Computed values

At the ωB97X-D3(BJ) level, gaseous P(OH)(OiPr)2 (name: hydroxydiisopropoxyphosphine) shows a shortest distance from the central phosphorus atom to a ligand oxygen atom of 1.622 Å, a maximum P–O distance (central atom to ligand) of 1.638 Å, a smallest ∠(O–P–O) of 97 degrees and a maximum O-P-O angle of 103 degrees.